Calculated properties

According to rev-vdW-DF2, an ordered monolayer of the amine C6H7N (R-NH2 → RNH2*, R = phenyl) on bare Cu(111) (4.55 molecules per nm², 2 per cell) (remark: this kind of calculation missed its lab check; such changes were mostly too negative; not every molecule is bonded to the surface) has a Φ_coated − Φ_uncoated of -1.42 eV.